| formula | method | closest C(ads)–Ru(surf) contact [Å] | intra-adsorbate C–O bond length [Å] | intra-adsorbate O–H bond length [Å] |
|---|---|---|---|---|
| Ru(10-15) with adsorbed COH | rev-vdW-DF2 | 2.14 | 1.38 | 0.98 |